Within r²SCAN+rVV10, Ge-doped monoclinic ZrO2 (P21/c) with 9.38% of cation sites substituted (0 GPa, Zr29Ge3O64 quasirandom supercell, single configuration) is found to have a β angle of 98.4 deg and a cell volume normalised by the number of cation sites of 34.78 Å^3.
Within r²SCAN+rVV10, P21/c-phase Hf0.5Zr0.5O2 with 3.12% of cation sites La, 3.12% of cation sites Gd and 1.56% of O sites vacant to compensate charge (0 GPa, Hf15Zr15LaGdO63 quasirandom supercell, single configuration) is found to have a β angle of 98.9 deg and a cell volume normalised by the number of cation sites of 35.13 Å^3.